Computed values

ZrGeSi₂O₈ [C2] by SevenNet-l3i5+D3(BJ) (machine-learned potential) -> minimum optical phonon frequency ω_min at the Γ point (imaginary modes negative) 60.12 1/cm
CdSiN₂ [P3m1] by DFT (PBE) -> minimum optical phonon frequency ω_min at the Γ point (imaginary modes negative) 118.9 1/cm
Pb₂ZnS₃ [I4/mmm] by MACE-MPA-0 (machine-learned potential) -> minimum optical phonon frequency ω_min at the Γ point (imaginary modes negative) -135.8 1/cm
LuIn₂AlO₆ [R3] by DFT (PBEsol) -> minimum optical phonon frequency ω_min at the Γ point (imaginary modes negative) 130.5 1/cm
Al₂PAs [P3m1] by SevenNet-0 (machine-learned potential) -> minimum optical phonon frequency ω_min at the Γ point (imaginary modes negative) 67.11 1/cm
PdNi₃Ge₂Si₂ [Pm] by PET-OMat-S (machine-learned potential) -> minimum optical phonon frequency ω_min at the Γ point (imaginary modes negative) 112.1 1/cm
calcium metaplumbate (CaPbO₃) [I4/mcm] by MACE-MPA-0 (machine-learned potential) -> minimum optical phonon frequency ω_min at the Γ point (imaginary modes negative) -188.2 1/cm
RbKAu2 [Fm-3m], at 4 GPa by DFT (PBEsol) -> minimum optical phonon frequency ω_min at the Γ point (imaginary modes negative) 46.89 1/cm
Pb₂ZrNbO₆ [R3m] by SevenNet-0 (machine-learned potential) -> minimum optical phonon frequency ω_min at the Γ point (imaginary modes negative) -49.76 1/cm
CdCl2-type cobalt chloride by vdW-DF-cx -> minimum optical phonon frequency ω_min at the Γ point (imaginary modes negative) 164.3 1/cm
GaAlBi₂ [P3m1] by DFT (PBEsol) -> minimum optical phonon frequency ω_min at the Γ point (imaginary modes negative) 25.40 1/cm
trigonal tellurium [P3₁21], +3% axial strain in the [11̄00] direction by PBE+D3(BJ) -> minimum optical phonon frequency ω_min at the Γ point (imaginary modes negative) 79.33 1/cm
CuSbOS [R3m] by SevenNet-0 (machine-learned potential) -> minimum optical phonon frequency ω_min at the Γ point (imaginary modes negative) 54.61 1/cm
ScGaAlInO₆ [R3] by SevenNet-0+D3(BJ) (machine-learned potential) -> minimum optical phonon frequency ω_min at the Γ point (imaginary modes negative) 146.9 1/cm
vacancy-ordered double perovskite Rb2TiCl6 [Fm-3m], on the lattice of K2TiCl6 by DFT (PBEsol) -> minimum optical phonon frequency ω_min at the Γ point (imaginary modes negative) 49.72 1/cm, orientationally averaged electronic relative permittivity εr,∞ 3.651, long-wavelength index of refraction (isotropic average) 1.911, double refraction (ne − no) 0.000
Sn₃CO₈ [C2] by r2SCAN meta-GGA -> minimum optical phonon frequency ω_min at the Γ point (imaginary modes negative) 66.84 1/cm
Sr₂ZnN₂ [I4/mmm], (001) biaxial strain, ε = +2% by PET-MAD-S 1.6 (machine-learned potential) -> minimum optical phonon frequency ω_min at the Γ point (imaginary modes negative) 120.3 1/cm
Ag₂PdSn [Pmmn] by PET-OMat-S (machine-learned potential) -> minimum optical phonon frequency ω_min at the Γ point (imaginary modes negative) 39.74 1/cm
lanthanum copper oxysulfide (LaCuOS) [P4/nmm], (110) biaxial strain, ε = +1% by DFT (PBE) -> minimum optical phonon frequency ω_min at the Γ point (imaginary modes negative) 55.29 1/cm, orientationally averaged electronic relative permittivity εr,∞ 7.347, long-wavelength index of refraction (isotropic average) 2.711
AgAuSe [Cmcm] by DFT (PBEsol) -> minimum optical phonon frequency ω_min at the Γ point (imaginary modes negative) 25.34 1/cm
CuCNO [R3m] by DFT (PBEsol) -> minimum optical phonon frequency ω_min at the Γ point (imaginary modes negative) -99.01 1/cm, orientationally averaged electronic relative permittivity εr,∞ 4.254, long-wavelength index of refraction (isotropic average) 2.062, double refraction (ne − no) 0.585
Sc₂InN₃ [P3̄m1], (0001) biaxial strain, ε = +1% by r2SCAN+D3(BJ) -> minimum optical phonon frequency ω_min at the Γ point (imaginary modes negative) 124.2 1/cm, orientationally averaged electronic relative permittivity εr,∞ 8.393
titanium monosilicide (TiSi) [Cmmm], (001) biaxial strain, ε = -1.5% by DFT-LDA -> minimum optical phonon frequency ω_min at the Γ point (imaginary modes negative) 157.1 1/cm
marcasite-type iron diselenide [Pnnm], -1.5% axial strain in the [001] direction by DFT-LDA (remark: doubtful) -> minimum optical phonon frequency ω_min at the Γ point (imaginary modes negative) 154.1 1/cm